Simulation summary

Within rev-vdW-DF2//r2SCAN+rVV10, RuO4 adsorbed on a full inhibitor layer of iodoethane (bound by EtI → C2H5* + I*; 2.7 per nm²) on clean Cu(111) (1.48 nm² cell) (remark: not checked against measurements) is found to have a molecular adsorption energy (negative if bound) of -2.18 eV. the gas-phase reaction As(NEt2)3 → As(NHEt)(NEt2)2 + C2H4 was studied in transition-state theory on r2SCAN-D4//PBE0-D3(BJ) (remark: not checked against measurements), where its log10 of the high-pressure rate constant in s⁻¹ (200 °C) equals -14.7, its log10 of the high-pressure rate constant in s⁻¹ (300 °C) equals -9.8 and its log10 of the high-pressure rate constant in s⁻¹ (400 °C) equals -6.3. Within r2SCAN+rVV10, HfCl4 adsorbed on a full inhibitor layer of 3-hexyne (bound by hexyne + H* → C6H11*; 2.5 per nm²) on amorphous HfO2 with 6.7 OH per nm² (1.19 nm² cell) (remark: not checked against measurements; one patch of a glass that a learned potential made) is found to have a molecular adsorption energy (negative if bound) of -1.57 eV. Within r2SCAN molecular dynamics, the recoil ejection of H from the surface of rearranged form of α-cristobalite SiO2(101) with NH2 (kick along the outward normal to the H atom, which has 1 H-N bond to the surface and is outermost, 1.63 nm² cell at 0 K) (remark: not checked against measurements) is found to have a threshold recoil energy of 5.33 eV and a ratio of the threshold recoil energy to the frozen-atom removal energy of 1.04. scission of surface-bound CH<sub>3</sub>N(C)CH into surface-bound CH<sub>3</sub>NC and CH on Ru(0001) was studied in harmonic transition-state theory on optB88-vdW//rev-vdW-DF2 (remark: the same calculation in rev-vdW-DF2 missed its lab check on barriers), where its log10 of the forward rate constant in s⁻¹ (200 °C) equals 9.2, its log10 of the forward rate constant in s⁻¹ (300 °C) equals 9.9, its log10 of the forward rate constant in s⁻¹ (400 °C) equals 10.5 and its log10 of the backward rate constant in s⁻¹ (300 °C, per site at unit coverages) equals 1.8. Within PBEsol ΔSCF on r2SCAN geometries, Al<sub>Si</sub>-V<sub>C</sub> in 4H-silicon carbide (P6<sub>3</sub>mc, #186) (4H polytype, charge +1, on the C site with 4 Si at 1.89 Å and the Si site with 4 C at 1.88 to 1.89 Å, atom: Al with 3 C at 1.93 Å, part of the defect) (remark: such values missed their lab check, which had only other elements) is found to have a core-level Al 2p binding-energy shift (relative to Al on Si's site at charge -1) of 1.52 eV. Within LAK on r2SCAN geometries, an O atom (bonded to 2 In, 1 Ga and 1 Zn; 3.30 Å from the defect) at interstitial H (charge +1; as a hydroxyl; nearest metals Ga at 2.4 Å, In at 2.6 Å, In at 2.6 Å, In at 2.9 Å and Ga at 3.2 Å) in amorphous 4:1:1 indium-gallium-zinc oxide (remark: such values missed their lab check; a learned potential made the glass) is found to have a quadrupole coupling C_Q of ¹⁷O of 1.49 MHz. Within TASK on r2SCAN geometries, W-doped InGaZnO<sub>4</sub> (R3m, 11.1% of In sites substituted, 1.4×10²¹ cm⁻³) (crystal with Ga and Zn in separate layers, periodic array of neutral dopants, at the undoped r2SCAN lattice, site symmetry m, no spin-orbit coupling) (remark: not checked against measurements; dopant states pin the Fermi level, so the carrier count is an estimate) is found to have a Fermi level above the conduction band edge of 0.475 eV. Sn_Ta substitutional defect in amorphous Ta<sub>36</sub>Si<sub>14</sub>N<sub>50</sub> (mean over sites) was studied in PBEsol on r2SCAN geometries (remark: not checked against measurements; a learned potential made the glass; some hops don't start from their lowest state; the glass settled further at some sites; only 1 site gave a value; sites were chosen for an easy hop of the host's atom), where its binding energy to a neighbouring Ta vacancy (positive if they attract) equals 1.02 eV. the water-solvated [Ru(OH)<sub>4</sub>(H<sub>2</sub>O)<sub>2</sub>] complex (octahedral, triplet) was studied in B3LYP-D4/C-PCM with no outer waters, where its highest harmonic wavenumber equals 3803 cm-1. Within r2SCAN, an H atom (of a hydroxyl; nearest O at 0.979 and 2.02 Å; its O has Ga at 1.92 Å (which has 5 O), Zn at 2.09 Å (4 O), Zn at 2.13 Å (4 O)) at interstitial H (charge +1; as a hydroxyl; nearest metals Zn at 2.4 Å, Zn at 2.4 Å, Zn at 2.4 Å, Ga at 2.4 Å and In at 2.7 Å) in a-InGaZnO<sub>4</sub> at a low density of 5.53 g/cm³ (remark: such values missed their lab check, which had only other elements; a learned potential made the glass) is found to have a quadrupole coupling C_Q of ²H of 0.253 MHz and a field-gradient asymmetry η of 0.05. Within transition-state theory with Eckart tunneling on ωB97M-V//ωB97X-D3(BJ), the gas-phase reaction Si(CH3)3(N(CH3)2) + Si(NH2)4 → Si(CH3)3(NHSi(NH2)3) + HN(CH3)2 (second reactant: a molecular model of an amino group; surface modeled: silicon nitride) (remark: not checked against measurements) is found to have a log10 of the reaction probability per collision (100 °C, high-pressure limit) of -24.6, a log10 of the reaction probability per collision (200 °C, high-pressure limit) of -20.9, a log10 of the reaction probability per collision (300 °C, high-pressure limit) of -18.5 and a log10 of the reaction probability per collision (400 °C, high-pressure limit) of -16.7. Within r2SCAN+rVV10, Br adsorbed on clean Si(100)-p(2×2) with tilted dimers, 10.2 atoms/nm² (1.18 nm² cell) (remark: a rebuilt layer, which a real surface needn't reach) is found to have a mean Bader charge before the modification (surface Si bonded to 1 Br of the added atoms) of -0.05 e, a mean Bader charge after the modification (surface Si bonded to 1 Br of the added atoms) of 0.58 e, a mean length of the intact back bonds to Si before the modification (surface Si bonded to 1 Br of the added atoms) of 2.358 Å and a mean length of the intact back bonds to Si after the modification (surface Si bonded to 1 Br of the added atoms) of 2.370 Å. Within scalar-relativistic r2SCAN, an isolated neutral Br–Tl atom pair (lowest electronic state found, relative to the separate atoms) (remark: not checked against measurements) is found to have an interaction energy (0.35 Å apart) of 9702.2 eV, an interaction energy (0.4 Å apart) of 6703.5 eV, an interaction energy (0.45 Å apart) of 4730.0 eV, an interaction energy (0.5 Å apart) of 3367.5 eV, an interaction energy (0.6 Å apart) of 1808.7 eV and an interaction energy (0.7 Å apart) of 1052.7 eV. a wurtzite-phase Al<sub>0.67</sub>Sc<sub>0.33</sub>N(0001) film with top and bottom TiN(001) electrodes shorted together (8 cation planes thick, ordered alloy with zigzag chains of the rarer cation, rock-salt TiN strained to fit the film, abrupt single-domain model) was studied in TASK on r2SCAN+rVV10 geometries (remark: the same calculation in HSE06 missed its lab check; the electrode is strained by up to 5.6%; a band edge is near the Fermi level in r2SCAN+rVV10, so carriers may spill into the film), where its electron barrier (interface that the polarization points away from) equals 1.49 eV, its electron barrier (interface that the polarization points toward) equals 0.27 eV, its hole barrier (interface that the polarization points away from) equals 2.15 eV and its hole barrier (interface that the polarization points toward) equals 3.37 eV. Within rev-vdW-DF2, N2H4 adsorbed on bare cubic TaN(100), distorted (coverage 0.65 per nm², intact) (remark: the same calculation in r2SCAN+rVV10 missed its lab check; the thin slab distorts; the surface is metastable, as it has a lower form) is found to have an adsorption energy (negative if bound) of -1.76 eV. An In atom (bonded to 6 O; 3.72 Å from the defect) at an O vacancy holding one H (charge +1; as H on metal; the missing O was bonded to 3 In; nearest metals In at 2.1 Å, In at 2.1 Å, In at 2.1 Å, Ga at 3.5 Å and In at 3.8 Å) in amorphous 3:1:1 indium-gallium-zinc oxide was studied in HSE06 on r2SCAN geometries (remark: such values missed their lab check, which had only other elements; a learned potential made the glass), where its quadrupole coupling C_Q of ¹¹⁵In equals 226 MHz. thermal atomic layer deposition of Mo on Mo(110) from Mo(CH<sub>2</sub>CHCH<sub>2</sub>)<sub>4</sub> and O<sub>2</sub>, with Mo(CH<sub>2</sub>CHCH<sub>2</sub>)<sub>4</sub> dosed first (doses: 10 Pa for 2 s then 100 Pa for 10 s, with 5 s purges) was studied in a mean-field microkinetic model on optB88-vdW//rev-vdW-DF2 (worse than guessing on published processes) (remark: this model missed its lab check; the precursor already loosens a ligand as it lands; the model has no sink for the precursor's carbon, so any that stays limits growth; no sign that the precursor is stable; saturation is unsure, as dense layers rebuild the surface), where its highest temperature of the ALD window (scanned from 50 to 400 °C) equals 400 °C. Within r2SCAN+rVV10, the band of the scissor of NH2 bonded to Si (one mode per cell) at the reacting site after the step N-H* + SiMe3Cl → N-SiMe2Cl* + CH4 on β-phase Si<sub>3</sub>N<sub>4</sub> (0001) surface with areal densities of 6.0 NH<sub>2</sub>/nm² and 6.0 NH/nm² (1.5 nm² cell) (remark: not checked against measurements; the product may have lower forms) is found to have an infrared intensity (per cell, field normal to the surface) of 19 km/mol. An In atom (bonded to 6 O; to 5 O without the defect; 3.87 Å from the defect) at an O vacancy (charge 0; the missing O was bonded to 3 In and 1 Ga; nearest metals In at 1.9 Å, In at 2.2 Å, In at 2.5 Å, Ga at 3.1 Å and Ga at 3.5 Å) in amorphous In-Ga oxide (In:Ga = 3:1) was studied in r2SCAN (remark: such values missed their lab check, which had only other elements; a learned potential made the glass; it may ionize in a larger cell; includes a lasting rearrangement of the glass; the sign means little, as η is near 1), where its quadrupole coupling C_Q of ¹¹⁵In equals 220 MHz and its field-gradient asymmetry η equals 0.99. One CH4 molecule in organosilicate glass (SiCOH) with one methyl group to each Si (modelled as Si22C22O33H66) (at one cell's lowest site, centred 2.1 Å from the nearest atom of the undisturbed glass, closest contact H to H 2.43 Å, at rest) was studied in r2SCAN+rVV10 (remark: the glass is a bond-switching model), where its harmonic wavenumber of the guest with the glass held still (13th highest mode) equals 140 cm-1, its harmonic wavenumber of the guest with the glass held still (14th highest mode) equals 110 cm-1 and its harmonic wavenumber of the guest with the glass held still (15th highest mode) equals 90 cm-1. Within LAK on r2SCAN geometries, an O atom (bonded to 4 In; 3.04 Å from the defect) at interstitial H (charge -1; as a hydroxyl; nearest metals In at 2.3 Å, Zn at 2.3 Å, In at 2.4 Å, In at 2.5 Å and In at 2.9 Å) in amorphous oxide of In and Zn in the atomic ratio 2:1 (remark: such values missed their lab check; a learned potential made the glass; it may ionize in a larger cell; metals trap two of the electrons, and in HSE06 such forms are almost never as stable as charge +1; includes a lasting rearrangement of the glass) is found to have a quadrupole coupling C_Q of ¹⁷O of -1.79 MHz. The ligand transfer F* + BCl3 → Cl* + BFCl2, which hands Cl to a top In atom (originally bonded to 6 F; already with 1 Cl in place of as many F) on InF3(01-12) (1.17 nm² cell) was studied in ωB97M-V//r2SCAN+rVV10 (remark: r2SCAN+rVV10 missed its lab check on barriers), where its activation barrier (from the adsorbed state) equals 0.97 eV, its transition-state energy (relative to the separated reactants) equals -0.14 eV, its reverse barrier (from the adsorbed products) equals 1.93 eV and its overall barrier (largest rise from any state to a later one, desorption included) equals 1.45 eV. Ir(211) with adsorbed CH<sub>3</sub>C(O)CC(CH<sub>2</sub>)O was studied in optB88-vdW//rev-vdW-DF2 (remark: the same calculation in rev-vdW-DF2 missed its lab check), where its formation energy (against CH4(g), H2O(g) and H2(g)) equals 4.17 eV.